DFT results

Task: estimate the DFT-r2SCAN result for CrAg3S4 (space group I-42m, no. 121).
Answer: density of states within about 0.4 eV of the Fermi level 0.409 states/eV per atom, spin polarisation near the Fermi level 61.60 % and largest spin moment on one atom 1.532 μB

Task: estimate the AM05 result for Hf3NbO (space group R-3m).
Answer: density of states within about 0.4 eV of the Fermi level 0.702 states/eV per atom

Q: What does HSE12s give for TiTa5NiPt (space group Pmm2)?
A: The density of states within about 0.4 eV of the Fermi level is 0.557 states/eV per atom and the energy of mixing from TiTa5Pt2 and TiTa5Ni2 in the P-4m2 structure is 4.894 meV/atom.

Q: What does DFT-PBEsol give for Pd2Ge (space group P31m, no. 157)?
A: The density of states within about 0.4 eV of the Fermi level is 0.231 states/eV per atom.

Q: What does BLYP give for a neutral Bi monovacancy (VBi) in Hf6SiBi2 (space group P31m, no. 157) (27-atom cell)?
A: The density of states within about 0.4 eV of the Fermi level is 0.629 states/eV per atom.

Q: What does DFT-r2SCAN give for a neutral F monovacancy (VF) in PtAgF6 (space group R-3, no. 148) (32-atom cell)?
A: The density of states within about 0.4 eV of the Fermi level is 0.634 states/eV per atom.

Task: estimate the DFT-r2SCAN result for a neutral In antisite on the Ga site (InGa) (10-fold site) in Ag6InGa8 (space group R-3, no. 148) (30-atom cell) (remark: doubtful).
Answer: density of states within about 0.4 eV of the Fermi level 0.262 states/eV per atom

Task: estimate the DFT-r2SCAN result for Ti3MoCo2SiGe2 (space group Pm, no. 6).
Answer: density of states within about 0.4 eV of the Fermi level 0.558 states/eV per atom

Q: What does DFT-r2SCAN give for Cu4Ni2InSn (space group Imma, no. 74)?
A: The density of states within about 0.4 eV of the Fermi level is 0.420 states/eV per atom.

Q: What does r2SCAN+SOC give for a substitutional Ti impurity at the Nb site (TiNb) in NbSn5 (space group Pmma, no. 51) (1 in 4)?
A: The density of states within about 0.4 eV of the Fermi level is 0.442 states/eV per atom.

Task: estimate the DFT-HSE06 result for a neutral Ag monovacancy (VAg) in SrPd4Ag (space group F-43m, no. 216) (24-atom cell).
Answer: density of states within about 0.4 eV of the Fermi level 0.488 states/eV per atom

Task: estimate the DFT-HSE06 result for a neutral Mo monovacancy (VMo) in MoIr2Al8 (space group Immm, no. 71) (44-atom cell).
Answer: density of states within about 0.4 eV of the Fermi level 0.167 states/eV per atom